Computed values

1. cristobalite-like germanium(IV) selenide (space group I-42d, #122): PBEsol (remark: without LO-TO splitting) top zone-centre optical mode 290 cm-1
2. half-Heusler ScNiSb: PBEsol (remark: without LO-TO splitting) top zone-centre optical mode 247 cm-1
3. B3P2Sb (space group I-4m2, #119): PBEsol (remark: without LO-TO splitting) top zone-centre optical mode 745 cm-1
4. Mo3Ag (space group Pm-3m, #221): PBEsol (remark: without LO-TO splitting) top zone-centre optical mode 237 cm-1
5. AlB2-type molybdenum diboride, pressure: 12 GPa: PBEsol (remark: without LO-TO splitting) top zone-centre optical mode 904 cm-1
6. B2 LiHg: PBEsol (remark: without LO-TO splitting) top zone-centre optical mode 277 cm-1
7. NaCuSi (space group P6_3/mmc, #194): PET-MAD-S 1.6 (machine-learned potential) (remark: without LO-TO splitting) top zone-centre optical mode 362 cm-1
8. B2 MgAu (space group Pm-3m, #221), under uniaxial strain of -0.8% in the [001] direction: PET-OMat-S (machine-learned potential) (remark: without LO-TO splitting) top zone-centre optical mode 189 cm-1
9. NaZnAs (space group P4/nmm, #129), (001) biaxial strain, ε = -2.25%: PBEsol (remark: without LO-TO splitting) top zone-centre optical mode 234 cm-1
10. AuAg2Cd (space group P-3m1, #164): PBEsol (remark: without LO-TO splitting) top zone-centre optical mode 166 cm-1
11. sodium azide (NaN3) (space group R-3m, #166), under uniaxial strain of +3% in the [0001] direction: PBEsol (remark: doubtful; without LO-TO splitting) top zone-centre optical mode 2182 cm-1
12. α′-Ag3In (space group Pm-3m, #221): r2SCAN (remark: without LO-TO splitting) top zone-centre optical mode 147 cm-1